Compound; Case; Method; Remark; Result
surface obtained from clean α-MoO3(010) by exchanging 7.0 O/nm² for 2 F apiece; A = 1.29 nm² per surface cell; r2SCAN+rVV10; "a rebuilt layer, which a real surface needn't reach; from a provisional projection; the slab may be too thin"; "average ICOHP of the intact Mo–O back bonds before surface modification (lifted surface Mo bonded to 3 added F) -2.73 eV; avg. intact Mo-O back-bond ICOHP (after modification, lifted surface Mo bonded to 3 added F) -9.25 eV"
a-InGaZnO4 with surface OH (rearranged structure) after OH → Br exchange at 3.4 sites/nm²; A = 1.16 nm² per surface cell; r2SCAN+rVV10; "a rebuilt layer, which a real surface needn't reach; from a provisional projection; one patch of a glass that a learned potential made"; "pre-modification mean ICOHP of the back bonds to O that survive, at surface In that becomes bonded to 1 added Br -3.31 eV; final-state average ICOHP of the unbroken back bonds to O of surface In atoms having 1 added Br neighbors -3.65 eV"
initially bare amorphous HfO2 slab with 10.0 O/nm² removed and 2 F added in place of each; A = 1.20 nm² per surface cell; r2SCAN+rVV10; "a rebuilt layer, which a real surface needn't reach; from a provisional projection; one patch of a glass that a learned potential made; the slab may be too thin"; "pre-modification mean ICOHP of the back bonds to O that survive, at surface Hf that becomes bonded to 1 added F -4.35 eV; final-state average ICOHP of the unbroken back bonds to O of surface Hf atoms having 1 added F neighbors -4.43 eV"
β-Ga2O3(010) prehydroxylated to 5.8 terminal and 5.8 bridging OH per nm² and then modified by exchanging 8.7 OH per nm² for Br; A = 1.37 nm² per surface cell; r2SCAN+rVV10; "a rebuilt layer, which a real surface needn't reach; from a provisional projection"; "pre-modification mean ICOHP of the back bonds to O that survive, at surface Ga that becomes bonded to 1 added Br -5.62 eV; final-state average ICOHP of the unbroken back bonds to O of surface Ga atoms having 1 added Br neighbors -5.31 eV"
silanol-terminated α-cristobalite SiO2(101) (4.9 single silanols/nm²) with 1.2 OH/nm² replaced by F; A = 1.63 nm² per surface cell; r2SCAN+rVV10; from a provisional projection; "pre-modification mean ICOHP of the back bonds to O that survive, at surface Si that becomes bonded to 1 added F -8.98 eV; final-state average ICOHP of the unbroken back bonds to O of surface Si atoms having 1 added F neighbors -9.13 eV"
HCl-covered rutile SnO2(110) (0.8 HCl/nm², initially bare); A = 1.29 nm² per surface cell; r2SCAN+rVV10; "from a provisional projection; sensitive to the slab's thickness"; "pre-modification mean ICOHP of the back bonds to O that survive, at surface Sn that becomes bonded to 1 added Cl -5.00 eV; final-state average ICOHP of the unbroken back bonds to O of surface Sn atoms having 1 added Cl neighbors -4.38 eV"
HF-covered rutile TiO2(110) (3.5 HF/nm², initially bare); A = 1.15 nm² per surface cell; r2SCAN+rVV10; "a rebuilt layer, which a real surface needn't reach; from a provisional projection; sensitive to the slab's thickness"; "pre-modification mean ICOHP of the back bonds to O that survive, at surface Ti that becomes bonded to 1 added F -4.09 eV; final-state average ICOHP of the unbroken back bonds to O of surface Ti atoms having 1 added F neighbors -4.21 eV"
initially bare bixbyite-type In2O3(111) after O → 2 Br exchange at 6.8 O sites per nm²; A = 1.78 nm² per surface cell; r2SCAN+rVV10; "a rebuilt layer, which a real surface needn't reach; from a provisional projection"; "pre-modification mean ICOHP of the back bonds to O that survive, at surface In that becomes bonded to 1 added Br -3.50 eV; final-state average ICOHP of the unbroken back bonds to O of surface In atoms having 1 added Br neighbors -3.66 eV"